Calculated properties

We ran HSE06 hybrid DFT on BSi2As [I-42d, No. 122] (+1.5% (001) biaxial strain) and found that its out-of-plane strain ε⊥ for the (001) orientation is -0.976 %.
When K2BeGeTe4 [I-4] (+3% biaxial strain in the (001) plane) is calculated with r2SCAN meta-GGA, the out-of-plane strain ε⊥ for the (001) orientation is -3.804 %.
We ran r2SCAN meta-GGA on PbSiGe6 [I-4, No. 82] (+1% (001) biaxial strain) and found that its out-of-plane strain ε⊥ for the (001) orientation is -0.760 %.